First-principles data

Compound	System	Functional	Remark	log10 γ (reaction probability per gas-phase collision with the surface, no blocking by the layer, 300 °C)
Ir(CH2CHCH2)(CO)3(ads) → Ir(CH2CHCH)(CO)3(ads) + H(ads) on Ir(211) at a CO precoverage of 7.7 nm⁻²	1.82 nm² cell	harmonic transition-state theory on rev-vdW-DF2	this method missed its lab check on clean surfaces' barriers; only an estimate, as no saddle converged; may be too fast, as any rise to the separated fragments isn't counted	0.0
N2H4(ads) → NH2NH(ads) + H(ads) on Ru(0001) at a CO precoverage of 9.8 nm⁻²	1.02 nm² cell	harmonic transition-state theory on RPBE//rev-vdW-DF2	any barrier to entering the layer is left out	-8.2
the reaction Mo(N(CH3)2)4* → Mo(CH3NCH2)(N(CH3)2)3* + H* on Mo(110) precovered with 5.7 CH3 per nm²	1.75 nm² cell	harmonic transition-state theory on rev-vdW-DF2	this method missed its lab check on clean surfaces' barriers; any barrier to entering the layer is left out; may be too fast, as any rise to the separated fragments isn't counted	-6.9
the reaction Rh(C2H4)2(acac)* → Rh(CH3C(O)CHC(CH2)O)(C2H4)2* + H* on Rh(111) precovered with 10.2 O per nm²	1.57 nm² cell, acac: acetylacetonate	harmonic transition-state theory on rev-vdW-DF2	this method missed its lab check on clean surfaces' barriers; any barrier to entering the layer is left out; may be too fast, as any rise to the separated fragments isn't counted	-3.4